Relaxed structures from a DFT study of SiF4 adsorbed on bare In0.5Ga0.5As(110)

They can include metastable forms and reference structures, such as a clean host or a free molecule. Learned potentials proposed many of the starting structures, and made any amorphous part.

A slab (As30F4Ga15In15Si), relaxed in r2SCAN+rVV10 with the first 24 atoms held:
65
Lattice="10.1604 0 0 -0.0606 14.3474 0 0 0 26" pbc="T T F"
As 9.29 2.441 5
As 2.495 7.223 5.001
As 5.863 12.005 5.002
As 2.868 0.101 5.187
As 6.235 4.884 5.186
As 9.6 9.665 5.185
In 0.324 0.246 5.726
In 3.692 5.027 5.726
In 7.057 9.808 5.729
Ga 7.025 2.679 5.833
Ga 0.23 7.46 5.834
Ga 3.598 12.243 5.835
As 5.894 1.146 7.337
In 0.028 3.471 7.277
As 9.26 5.927 7.338
In 3.393 8.253 7.279
As 2.467 10.711 7.339
In 6.761 13.036 7.279
Ga 3.418 1.101 7.382
Ga 6.785 5.884 7.382
Ga -0.008 10.668 7.379
As 2.648 3.445 7.492
As 6.013 8.226 7.495
As 9.381 13.01 7.493
As 5.929 4.766 9.437
As 9.292 9.553 9.435
As 2.5 14.336 9.442
In 6.848 2.307 9.484
As 9.473 2.274 9.534
Ga 3.445 4.688 9.485
In 0.052 7.095 9.483
As 2.677 7.053 9.534
Ga 6.808 9.473 9.485
As 6.043 11.837 9.535
In 3.418 11.878 9.485
Ga 0.014 14.255 9.486
As 2.542 3.522 11.478
As 5.902 8.299 11.474
As 9.27 13.092 11.479
As 6.074 1.022 11.631
Ga 0.079 3.466 11.584
As 9.439 5.807 11.629
Ga 3.437 8.237 11.59
As 2.637 10.58 11.627
Ga 6.806 13.027 11.586
In 3.449 1.064 11.702
In 6.812 5.843 11.696
In 0.012 10.634 11.691
Ga 7.13 2.596 13.149
Ga 0.336 7.385 13.138
Ga 3.678 12.164 13.137
In 3.673 5.04 13.248
In 7.042 9.807 13.243
In 0.295 0.254 13.259
As 9.484 2.617 13.771
As 2.68 7.386 13.786
As 6.024 12.143 13.762
As 6.143 4.654 13.973
As 9.511 9.44 13.972
As 2.71 14.218 13.977
F 8.717 13.652 15.321
F 6.714 0.854 15.352
Si 7.632 14.345 16.225
F 6.852 13.275 17.04
F 8.435 0.949 17.21

A slab (As30F4Ga15In15Si), relaxed in r2SCAN+rVV10 with the first 24 atoms held:
65
Lattice="10.1604 0 0 -0.0606 14.3474 0 0 0 26" pbc="T T F"
As 9.29 2.441 5
As 2.495 7.223 5.001
As 5.863 12.005 5.002
As 2.868 0.101 5.187
As 6.235 4.884 5.186
As 9.6 9.665 5.185
In 0.324 0.246 5.726
In 3.692 5.027 5.726
In 7.057 9.808 5.729
Ga 7.025 2.679 5.833
Ga 0.23 7.46 5.834
Ga 3.598 12.243 5.835
As 5.894 1.146 7.337
In 0.028 3.471 7.277
As 9.26 5.927 7.338
In 3.393 8.253 7.279
As 2.467 10.711 7.339
In 6.761 13.036 7.279
Ga 3.418 1.101 7.382
Ga 6.785 5.884 7.382
Ga -0.008 10.668 7.379
As 2.648 3.445 7.492
As 6.013 8.226 7.495
As 9.381 13.01 7.493
As 5.929 4.766 9.437
As 9.292 9.552 9.435
As 2.5 14.335 9.442
In 6.848 2.307 9.484
As 9.473 2.273 9.533
Ga 3.445 4.688 9.485
In 0.052 7.095 9.483
As 2.677 7.053 9.534
Ga 6.808 9.472 9.485
As 6.043 11.837 9.534
In 3.418 11.877 9.485
Ga 0.014 14.255 9.486
As 2.542 3.521 11.478
As 5.902 8.298 11.474
As 9.27 13.092 11.479
As 6.074 1.021 11.63
Ga 0.078 3.465 11.584
As 9.439 5.806 11.63
Ga 3.437 8.237 11.59
As 2.637 10.58 11.627
Ga 6.806 13.025 11.586
In 3.449 1.063 11.702
In 6.812 5.841 11.697
In 0.012 10.634 11.691
Ga 0.337 7.385 13.138
Ga 3.678 12.163 13.137
Ga 7.131 2.594 13.15
In 3.673 5.039 13.247
In 7.043 9.805 13.242
In 0.296 0.253 13.259
As 9.485 2.616 13.771
As 2.68 7.386 13.786
As 6.025 12.141 13.761
As 6.143 4.652 13.974
As 9.511 9.439 13.971
As 2.711 14.217 13.977
F 6.717 0.846 15.346
F 8.724 13.648 15.309
Si 7.638 14.337 16.216
F 6.863 13.265 17.032
F 8.441 0.943 17.2

A slab (As30F4Ga15In15Si), relaxed in r2SCAN+rVV10 with the first 24 atoms held:
65
Lattice="10.1604 0 0 -0.0606 14.3474 0 0 0 26" pbc="T T F"
As 9.29 2.441 5
As 2.495 7.223 5.001
As 5.863 12.005 5.002
As 2.868 0.101 5.187
As 6.235 4.884 5.186
As 9.6 9.665 5.185
In 0.324 0.246 5.726
In 3.692 5.027 5.726
In 7.057 9.808 5.729
Ga 7.025 2.679 5.833
Ga 0.23 7.46 5.834
Ga 3.598 12.243 5.835
As 5.894 1.146 7.337
In 0.028 3.471 7.277
As 9.26 5.927 7.338
In 3.393 8.253 7.279
As 2.467 10.711 7.339
In 6.761 13.036 7.279
Ga 3.418 1.101 7.382
Ga 6.785 5.884 7.382
Ga -0.008 10.668 7.379
As 2.648 3.445 7.492
As 6.013 8.226 7.495
As 9.381 13.01 7.493
As 5.929 4.766 9.437
As 9.292 9.552 9.435
As 2.499 14.336 9.442
In 6.847 2.307 9.485
As 9.472 2.274 9.534
Ga 3.445 4.688 9.485
In 0.052 7.095 9.483
As 2.677 7.053 9.535
Ga 6.808 9.472 9.486
As 6.043 11.837 9.534
In 3.417 11.878 9.485
Ga 0.014 14.255 9.486
As 2.541 3.522 11.478
As 5.901 8.3 11.475
As 9.268 13.092 11.478
As 6.073 1.023 11.631
Ga 0.077 3.466 11.585
As 9.438 5.808 11.63
Ga 3.436 8.238 11.59
As 2.637 10.582 11.627
Ga 6.804 13.027 11.586
In 3.448 1.064 11.702
In 6.811 5.843 11.696
In 0.012 10.635 11.691
Ga 0.335 7.386 13.139
Ga 3.678 12.165 13.137
Ga 7.129 2.596 13.152
In 3.671 5.04 13.247
In 7.042 9.807 13.243
In 0.294 0.253 13.258
As 9.484 2.616 13.771
As 2.679 7.387 13.786
As 6.025 12.143 13.762
As 6.141 4.655 13.973
As 9.51 9.442 13.972
As 2.709 14.219 13.977
F 6.723 0.848 15.338
F 8.723 13.643 15.312
Si 7.635 14.335 16.214
F 6.851 13.267 17.027
F 8.437 0.939 17.202
